## TaWMoSi6(110) surface (I4mm, tetragonal), 9.1 Å thick film
MS-B86bl results
remark: doubtful
density of states within about 0.2 eV of the Fermi level: 0.484 states/eV per atom

## Ag5In2Sn (Pmmm, orthorhombic), neutral Ag vacancy (VAg) (site 3 of 4), 32-atom simulation cell, with respect to the elemental phases
DFT-LDA results
remark: doubtful: it includes the strain energy of another functional's geometry
formation energy: 0.57 eV

## Cd6SSe5 (P31m), (10-10) surface, 6.4 Å film
GGA-PBEsol results
ionization potential: 5.89 eV

## GaAlAs2 (Cm), neutral Al vacancy, 40-atom cell
r²SCAN results
density of states within about 0.4 eV of the Fermi level: 0.389 states/eV per atom

## α-cristobalite BeF2(001) surface, 8.3 Å thick film
TPSS results
electron affinity: 2.10 eV

## NpAl4(100) surface (Imma, orthorhombic), 4.4 Å thick film
r²SCAN results
remark: not the ground state; doubtful
density of states within about 0.2 eV of the Fermi level: 0.555 states/eV per atom
spin polarisation near the Fermi level: -11.79 %

## BaRu2AsP (I4mm, tetragonal), neutral interstitial P (P_i), calculated in a cell of 25 atoms
HSE results
density of states within about 0.4 eV of the Fermi level: 0.245 states/eV per atom

## Sc6Te3SeS2(010) surface (C2/m, monoclinic), 5.8 Å thick film
HSE results
density of states within about 0.2 eV of the Fermi level: 0.481 states/eV per atom

## Fe6In2B (P-62m, hexagonal)
GGA-PBEsol results
bulk modulus: 135 GPa

## VSeSN3Cl2 (P-1, triclinic)
M05 results
computed band gap: 2.42 eV

## TaRhSi(100) surface (Pnma, orthorhombic), 9.5 Å thick film
DFT-LDA results
remark: doubtful: it includes the strain energy of another functional's geometry
surface energy: 3.41 J/m²

## Ca5CoO6 (C2/m, monoclinic), substitutional F impurity at the O site (FO) (site 2 of 2), 1/18 substitution
GGA-PBEsol results
net spin moment of the cell: 8 μB
largest spin moment on one atom: 2.391 μB

## CaLaAl2Si2 (P-3m1, trigonal), neutral interstitial Ca (Ca_i), 24-atom simulation cell, with respect to the elemental phases
HSE results
remark: doubtful: it includes the strain energy of another functional's geometry
formation energy: 2.59 eV

## gamma-InSe, isolated sheet, 3-layer-thick film
rVV10 results
ionization potential: 5.59 eV

## CaLa3Se4 (Pm-3m), neutral Xe interstitial, 32-atom cell
HSE results
density of states within about 0.4 eV of the Fermi level: 0.381 states/eV per atom

## Sc4Ag2CuAl(11-20) surface (R-3m, rhombohedral), 4.7 Å thick film
r²SCAN results
density of states within about 0.2 eV of the Fermi level: 1.135 states/eV per atom